DFT results

| Crystal | Symmetry | Case | Theory | Remark | Result |
|---|---|---|---|---|---|
| clean Mo(110) | - | surface Mo atom (bonded to 10 Mo, and to C of the adsorbate; level with the adsorbate-free surface's top heavy atom; one of 8 alike) beside the adsorbed product of the step AlMe* → Al* + Me* (earlier: AlMe3 monomer dissociates at its bond to Me, then the fragment gives Me to the face), areal coverage of 0.89 per square nanometer | RPBE ΔSCF on r²SCAN+rVV10 geometries | its lab check passed, but had no case like this; the product may have lower forms | Mo 3d5/2 binding energy (referenced to the Fermi level, calibrated to one measured line) 227.72 eV; Mo 3d5/2 BE shift from the substrate signal -0.17 eV |
| free-standing (-111) slab of monoclinic (P21/c) Hf0.5Zr0.5O2 with 5 cation layers | - | ordering: alternating Hf/Zr planes, surface substitution: O → 2 F, substitutions per face per cell: 4, cell area: 44 Å² | r²SCAN+rVV10 | not checked against measurements; the k-mesh can miss a band edge | ionization potential (IP) at the face with the higher vacuum level 9.96 eV; ionization energy (IE) on the side with the lower vacuum energy 9.91 eV; E_vac − E_CBM at the surface with the higher vacuum level 5.52 eV; electron affinity of the surface with the lower vacuum level 5.47 eV; computed band gap (counting any surface states) 4.44 eV |
| 4H-silicon carbide | P6_3mc | interstitial O complexed with interstitial N (O_i–N_i), 4H polytype, charge 0, spin 1/2, about Cs symmetry, nucleus: O with 1 C at 1.36 Å and 3 Si at 1.81 to 2.10 Å, part of the defect, 2.11 Å from the atom with the most spin | DFT-HSE06 | this charge is never the stable one | isotropic hyperfine interaction with the oxygen-17 nucleus -6.40 MHz; ¹⁷O anisotropic HFCC A_aniso (A∥ = A_iso + 2A_aniso) -14.4 MHz; oxygen-17 quadrupole coupling constant (QCC) -7.78 MHz; asymmetry parameter η 0.01; net unpaired spin inside the atomic Voronoi polyhedron 0.074 electrons; spin-up minus spin-down s occupation in the atom's PAW sphere 0.001 electrons |
| a-HfO2 slab with 6.7 surface OH per nm² | - | reaction [C2H5O]* + Ru(EtCp)2 → EtCp* + [C2H5O]Ru(EtCp) (Ru(EtCp)2 = bis(ethylcyclopentadienyl)ruthenium) at a full inhibitor layer of ethanol (bound by EtOH + OH* → C2H5O* + H2O; 5.9 per nm²), 1.19 nm² surface unit cell, gas-phase pressure of 10 Pa | transition-state theory on optB88-vdW//r²SCAN+rVV10 | not checked against measurements; an inhibitor lifts off the surface, over an unknown barrier; from a constrained structure, not a true saddle; one patch of a glass that a learned potential made; the final products' energy is unknown; with estimated vibrations | log10 of the net rate per site in s⁻¹ at 150 °C, ignoring competing reactions -47.3; log10 of the net rate per site in s⁻¹ at 250 °C, ignoring competing reactions -38.6; log10 of the net rate per site in s⁻¹ at 350 °C, ignoring competing reactions -32.7 |
| the gas-phase dissociative electron attachment e⁻ + CFBr → CF⁻ + Br | - | - | B2GP-PLYP-D3(BJ)//ωB97X-D3(BJ) | not checked against measurements | 0 K thermochemical threshold energy 2.13 eV |
| clean W(110) | - | reaction HfCp(NMe2)3 → C11H22HfN3* + H* (by C-H scission; HfCp(NMe2)3 = (cyclopentadienyl)tris(dimethylamido)hafnium) at a full inhibitor layer of methanesulfonic acid (bound by MeSO3H → CH3SO3* + ½ H2; 6.1 per nm²), less one molecule per cell,, supercell area of 1.48 nm² | optB88-vdW//r²SCAN+rVV10 | not checked against measurements; the inhibitors move aside, over an unknown barrier | reaction energy from the separated reactants to the adsorbed products 1.25 eV |
| amorphous Ga-Zn mixed oxide with a molar Ga-to-Zn ratio of 2:1 | - | Ga atom (bonded to 4 O; 3.49 Å from the defect) at an O vacancy holding one H (charge -1; as H on metal; the missing O was bonded to 3 Ga; nearest metals Ga at 1.4 Å, Ga at 1.6 Å, Ga at 2.2 Å, Ga at 3.4 Å and Zn at 3.4 Å) | LAK on r²SCAN geometries | such values missed their lab check; a learned potential made the glass; metals trap two of the electrons, and in HSE06 such forms are almost never as stable as charge +1; the sign means little, as η is near 1 | ⁷¹Ga quadrupolar coupling constant C_Q -26.4 MHz |
| bulk MgCl2 | R-3m | etch reaction MgCl2(s) + 2 pyridine(g) → MgCl2(py)2(g) (py = pyridine) | rev-vdW-DF2//r²SCAN+rVV10 | only r2SCAN+rVV10 has a lab check's verdict | overall reaction energy per atom removed -0.10 eV |
| cobalt disilicide (CoSi2) | - | open step along [11-2] on the (111) surface, fluorite phase, monolayer step from vicinal (153), unreconstructed 5.6 Å terraces topped by an intact Si-Co-Si triple layer, PBEsol-preferred edge termination at the middle of the chemical potential range, its most undercoordinated atom Si with 5 neighbors, 1 extra Si per repeat unit beyond bulk and terraces | LDA on rescaled PBEsol geometries | the same calculation in r2SCAN+rVV10 missed its lab check | step-edge formation energy per repeat (Δμ at the centre of the window between the elemental limits) 1473 meV; step line energy at the midpoint of the chemical potential range bounded by the pure elements 227.5 meV/Å; step formation energy per period in the Co-rich limit (μ_Co of pure Co) 1935 meV; step formation energy per period in the Si-rich limit (μ_Si of pure Si) 1011 meV |
| fluorinated (-111) facet of m-ZrO2 carrying 18.0 F per square nanometre | - | ligand transfer F* + Si(CH3)4 → CH3* + SiF(CH3)3, which hands CH3 to a top Zr atom (originally bonded to 5 F and 3 O), cell area 1.33 nm² | RPBE//r²SCAN+rVV10 | r2SCAN+rVV10 missed its lab check on barriers; a higher saddle may lie on the way; a lower path may exist; other bonds change too; the starting site has a lower form; the surface is metastable, as it has a lower form | reaction barrier with respect to the adsorbed reactant 2.59 eV; saddle-point energy relative to the separated reactants 2.87 eV; reverse barrier from the adsorbed products 0.91 eV |
| the gas-phase dissociation RuH2(PF3)4⁻ → RuH2(PF3)3⁻ + PF3 | - | - | ωB97M-V//ωB97X-D3(BJ) | not checked against measurements | D(0 K) 0.31 eV |
| CCHCHCHC(C)CHC adsorbed on Ru(10-11) | - | - | rev-vdW-DF2 | this method missed its lab check | E_f (vs. CH4(g), H2(g)) 6.57 eV |
| the aqueous cleavage of the Si-B bond of Si(OH)3-BH3⁻ (a cluster model of boron-doped silicon) by HF | - | 3 further explicit waters, etchant at 1 mol/L, direct path with no adduct | PBE0-D3(BJ)/SMD//B3LYP-D4 | this method missed its lab check; the change with temperature is unreliable | log10 k (Eyring, per bond, k in s⁻¹, 80 °C, 1 M etchant) 1.3 |
| Pca2₁ Hf0.25Zr0.75O2 with 6.25% Ge on the cation sites | - | fully relaxed, one Zr23Hf7Ge2O64 SQS, uniform shift-across (SA) switching path through Pbcm, O passing through the cation planes | HSE06 on r²SCAN+rVV10 geometries | - | computed band gap (at the transition state) 5.22 eV |
| SiH2(NEt2)2 adsorbed on Si(111), with one CH3 on each top Si atom | - | molecular adsorbate, areal density 0.65 nm⁻² | ωB97M-V//r²SCAN+rVV10 | not checked against measurements | binding energy to the surface (negative if bound) -0.64 eV |
| Σ49 (853)[-111] symmetric tilt grain boundary in fcc Al | - | - | DFT-PBEsol | the same calculation in r2SCAN missed its lab check | specific grain boundary energy 0.572 J m-2 |
| InGaZnO4 (amorphous, low density, 4.75 g/cm³) | - | Ga atom (neighbours O at 1.84, 1.84, 1.85 and 1.85 Å; nearest metal Ga at 2.88 Å; 5.58 Å from the defect) at an O vacancy (charge +1; the missing O was bonded to 1 In, 1 Ga and 2 Zn; nearest metals Zn at 2.1 Å, Ga at 2.2 Å, In at 2.4 Å, Zn at 2.9 Å and Zn at 2.9 Å) | DFT-r2SCAN | a learned potential made the glass; this form is never the stable one in HSE06 | s-like net spin within the atom's PAW radius 0.004 electrons; atomic p spin population (PAW sphere) 0.004 electrons; d-orbital spin population in the atom's PAW sphere 0.001 electrons |
| B20 cobalt monosilicide | - | substitutional In impurity at the Co site (InCo) | RPBE | not checked against measurements | lowest eigenvalue of the elastic dipole tensor (positive for lattice expansion) 17.9 eV; middle principal value of the elastic dipole tensor Pij (positive = expands the crystal) 17.9 eV; maximum eigenvalue of the elastic dipole tensor Pij (positive = expansive) 22.7 eV |
| gas-phase reaction AlMe2(NHMe) → AlHMe2 + HN=CH2 | - | - | ωB97M-V//PBE0-D3(BJ) | not checked against measurements; the saddle lies below the separated products | one-step activation enthalpy at 298 K 165.4 kJ mol⁻¹; Gibbs free energy of activation at 298 K and 1 bar (one step) 171 kJ mol⁻¹; Gibbs free energy of activation at 500 K and 1 bar (one step) 173 kJ mol⁻¹; Gibbs free energy of activation at 700 K and 1 bar (one step) 175 kJ mol⁻¹ |
| aqueous cleavage of the Ge-Ge bond of Ge(GeH3)(OH)2-GeH3 (a cluster model of germanium) by F⁻ with NH4⁺ | - | extra explicit H2O: 3, etchant: 1 mol/L, preassociated, mechanism: associative | ωB97M-V/SMD//B3LYP-D4 | this method missed its lab check; ωB97M-V's barriers for Ge and SiGe are far above those from measured etch rates | activation free energy at 25 °C (largest rise from the reactants or any earlier minimum) 117.3 kJ mol⁻¹; log10 of the pseudo-first-order Eyring rate constant per bond in s⁻¹ at 25 °C and 1 mol/L preassociated etchant -7.8 |
| surface step SiHF2(ads) → SiF2(ads) + H(ads) on CsCl-structured RuSi(110) with mixed Ru/Si termination | - | - | r²SCAN+rVV10//rev-vdW-DF2 | the same calculation in rev-vdW-DF2 missed its lab check | ETS − EIS, with the adsorbed reactant as initial state 0.59 eV |
| first activated complex in the rupture of the Si-O bond of the SiO2 model cluster Si(OSiH3)(OH)2-OSiH3 by H2O in aqueous medium | - | 3 further explicit waters, in pure water, associative path; at this point: Si-O forms | B3LYP-D4/C-PCM | - | d(Si–O) for the bond to the leaving group 1.639 Å; abs(ν_imag) 126 1/cm; internuclear distance of the nascent Si–O bond 2.266 Å; entering group–reaction centre–leaving group angle 80 deg |
| gaseous NbH4 | - | name: niobium tetrahydride | ωB97M-V//ωB97X-D3(BJ) | - | Nb 4d contribution to the hole orbital after ionisation without geometry relaxation 97 %; RMS radius of the vertically ionized orbital 1.2 Å |
| CoO (100) surface, no adsorbates | - | reaction Co* + WF6(g) → [1 W in Co's place, with 4 F adsorbed]* + CoF2(g) at a top Co atom (originally bonded to 5 O), cell area 1.42 nm² | rev-vdW-DF2//r²SCAN+rVV10 | not checked against measurements; its electronic state is in doubt; the new atom lies far from the old one's site | reaction energy of the conversion -0.23 eV |